Computed values

| crystal | space group | functional | result |
|---|---|---|---|
| rock-salt LaAs | Fm-3m | r²SCAN+rVV10 | ε″ (interband, 3 eV) 8.4; ε″ (interband, 5 eV) 7.6 |
| ZrCo$_{6}$Ga$_{6}$ | Immm, #71 | r2SCAN | shortest Co–Co distance 2.45 Å; shortest Co–Ga bond length 2.48 Å; shortest Zr–Ga bond length 2.83 Å |
| HfPt6Zn | P4/mmm | r2SCAN | shortest Pt–Pt distance 2.76 Å; shortest Pt–Zn bond length 2.76 Å; shortest Hf–Pt bond length 2.81 Å |
| CsLuZnS3 | Cmcm | r²SCAN+SOC | VB spin splitting 0.00 meV; k-linear spin-splitting coefficient of the valence band 0.00 eV Å; magnitude of the conduction-band spin splitting 0.00 meV; SOC-induced spin-splitting parameter α (conduction band) 0.00 eV Å |
| Zn$_{2}$MnCl$_{6}$ | C2/c, #15 | r²SCAN+U+rVV10 shifted to the HSE06 gap | n$_{∞}$ 1.80; high-frequency dielectric constant 3.25; real refractive index (589 nm) 1.83; Δn(λ → ∞) 0.007; birefringence Δn at 589 nm 0.006; Abbe value 40 |
| UCo$_{2}$Si$_{2}$ | I4/mmm, #139 | r2SCAN | ε′(633 nm) 3.6; ε$_{2}$ at 633 nm 18 |
| RhSbO4 | P21/c | r2SCAN | average QTAIM charge of Rh 1.49 e; average QTAIM charge of Sb 3.07 e; average QTAIM charge of O -1.14 e |
| HgGeSe | P2$_{1}$/m, #11 | r²SCAN+rVV10 | ε″ (interband, 3 eV) 21; ε″ (interband, 5 eV) 5.6 |
| YCuZn$_{6}$ | R$\bar{3}$m, #166 | r2SCAN | DOS at the Fermi level 0.29 per eV per atom |
| B2 MgAu | Pm-3m | r2SCAN | DOS at the Fermi level 0.27 per eV per atom |
| MnRu3Al2 | Cmmm | r2SCAN | average interband ε₂ between 800 and 2500 nm 41 |
| NaBa$_{2}$Fe$_{2}$N$_{3}$ | C2/c, #15 | r²SCAN shifted to the HSE06 gap | n$_{∞}$ 2.86; high-frequency dielectric constant 8.16; real refractive index (589 nm) 3.31; Δn(λ → ∞) 0.642; birefringence Δn at 589 nm 1.119; direct-transition absorption onset at α = 1 × 10⁴ cm⁻¹ 1.59 eV |
| KTiSnCl$_{6}$ | C2/c, #15 | r²SCAN+U+rVV10 | electron effective mass along [100] 9.3 m₀; electron effective mass along b 18 m₀ |
| Ca2Zn2I | P63/mmc | r²SCAN+rVV10 | ε″ (interband, 3 eV) 4.5; ε″ (interband, 5 eV) 3.4 |
| Ca$_{2}$Cu$_{3}$GaAl$_{4}$ | P$\bar{4}$m2, #115 | r2SCAN | modulus of the gallium nuclear quadrupole coupling e²Qq/h 15.2 MHz; highest-frequency Ga NQR line 7.60 MHz |
| CaMg$_{2}$Ag | P4/nmm, #129 | r2SCAN | Ag 4d orbital occupancy per atom 9.9; mean energy of the filled silver 4d states measured from the Fermi level -5.30 eV |
| Ba$_{2}$Ag$_{3}$Te$_{4}$ | Cmce, #64 | r²SCAN+rVV10 | mean atoms-in-molecules (AIM) basin volume for Ag 21.8 Å³; mean atoms-in-molecules (AIM) basin volume for Ba 26.8 Å³; mean atoms-in-molecules (AIM) basin volume for Te 35.7 Å³ |
| Sr$_{2}$FeAuO$_{6}$ | C2/m, #12 | r²SCAN+U | mean atoms-in-molecules (AIM) basin volume for Sr 15.5 Å³; mean atoms-in-molecules (AIM) basin volume for Fe 7.2 Å³; mean atoms-in-molecules (AIM) basin volume for Au 11.8 Å³; mean atoms-in-molecules (AIM) basin volume for O 12.2 Å³ |
| Ba$_{2}$ZnIn$_{7}$ | P$\bar{4}$m2, #115 | r2SCAN | shortest In–In distance 2.85 Å; shortest Zn–In bond length 2.88 Å; shortest Ba–In bond length 3.76 Å |
| K$_{2}$UTiN$_{4}$ | P2/m, #10 | r2SCAN | m$_{e}$* 1.60 m₀ |
| Ti$_{6}$CN | C2/m, #12 | r2SCAN | unscreened free-carrier plasma energy ħω_p 3.32 eV; minimum principal-axis bare plasma energy ħω_p,min 2.81 eV; lowest plasmon excitation energy 15.19 eV; solar absorptance of an opaque sample 47 %; luminous transmittance T$_{lum}$ for a 10 nm thin film 26 %; spectral width of the hyperbolic regime 0.03 eV |
| Ni$_{4}$CuAl$_{5}$ | P4/mmm, #123 | r2SCAN | bulk modulus B$_{0}$ 168 GPa |
| VIrAl$_{2}$ | P4/mmm, #123 | r2SCAN | EFG V$_{zz}$ (V) 2.60 ×10²¹ V/m²; η of the EFG at V 0.00; modulus of the vanadium nuclear quadrupole coupling e²Qq/h 3.27 MHz; highest-frequency V NQR line 0.700 MHz; EFG V$_{zz}$ (Al) -0.54 ×10²¹ V/m²; η of the EFG at Al 0.00 |
| MnNiPd$_{3}$ | Cmcm, #63 | r2SCAN | mean atoms-in-molecules (AIM) basin volume for Mn 10.4 Å³; mean atoms-in-molecules (AIM) basin volume for Ni 11.6 Å³; mean atoms-in-molecules (AIM) basin volume for Pd 16.0 Å³ |